LaYScAlO₆ (space group R3), (10-10) plane strained biaxially by +2.4%, remaining dimensions unchanged | r2SCAN (remark: doubtful) | effective mass of electrons: 3.99 m0
beta-silicon nitride, -2% isotropic strain within the (10-10) plane | GFN1-xTB (tight binding) | effective mass of electrons: 1.23 m0 [measured: Si3N4 (amorphous): electron mass 0.5 m_e (film, approximate value)]
MgSiAs2 (space group Pna21) | PBEsol | effective mass of electrons: 0.37 m0
CdZnTeSe (space group R3m), +3.6% shear strain between [1-100] and [0001] | GLLB-SC | effective mass of electrons: 0.10 m0
InSbO₄ (indium antimonate) (space group P3₁21) | PBEsol | effective mass of electrons: 0.32 m0
Ba₃SrTe₄ (space group Pm-3m), ε_[110] = -2%, uniaxial | LDA | effective mass of electrons: 0.29 m0
Al₂PAs (space group R3m) | WC | effective mass of electrons: 0.31 m0
Bi₂Te₂S, 2D sheet | RPBE+D3 | effective mass of electrons: 0.10 m0
Mg4ZnO5 (space group I4/m), -1% biaxial strain in the (001) plane | PBEsol | effective mass of electrons: 0.33 m0
Cu₂ClBr (space group P3m1), (0001) plane strained biaxially by +1.6%, remaining dimensions unchanged | GFN1-xTB (tight binding) | effective mass of electrons: 0.40 m0
spinel lithium zinc niobate, ε_[001] = +1.6%, uniaxial | PBEsol | effective mass of electrons: 0.88 m0
Mg₂Zn₃O₅ (space group R-3m) | r2SCAN | effective mass of electrons: 0.28 m0